First-principles data

Compound, Space group, Theory, Formation energy per atom [eV/atom]
ordered Ta0.5Nb0.5C, P-6m2, LDA, -0.43